Within bond-order (force field), zinc-blende CdSe in F-43m, #216 (biaxial ε<sub>∥</sub> = -3%, (110) plane) (remark: without LO-TO splitting) is found to have a top optical phonon of 239 cm-1. When unstrained CdSe (zincblende, F-43m) is measured, the zone-centre TO phonon is 169 cm⁻¹ (300 K).

Within vdW-DF2, P<sub>2</sub>Te<sub>2</sub>S in R-3m, #166 (remark: without LO-TO splitting) is found to have a top optical phonon of 294 cm-1.

Within DFT-r2SCAN, SnPbSi in Imm2, #44 (cell parameters taken from SnGeSi) (remark: without LO-TO splitting) is found to have a top optical phonon of 489 cm-1.

Within PBEsol+D3(BJ), montroydite (HgO) (biaxial ε<sub>∥</sub> = +1%, (001) plane) (remark: doubtful: it relaxed to a cell whose proportions differ from the given one's by over 8%; without LO-TO splitting) is found to have a top optical phonon of 466 cm-1.

Ni2Ru3 in R-3m was studied in DFT-PBEsol (remark: without LO-TO splitting), where its top optical phonon equals 255 cm-1.

K2NaYI6 in R3 was studied in PET-MAD-S 1.6 (machine-learned potential) (remark: without LO-TO splitting), where its top optical phonon equals 152 cm-1.

VAgGa<sub>2</sub> in P4/mmm, #123 was studied in DFT-HSE06 (remark: without LO-TO splitting), where its top optical phonon equals 288 cm-1.

SrHfP2O8 in P-3m1 was studied in DFT-PBEsol (remark: without LO-TO splitting), where its top optical phonon equals 1192 cm-1.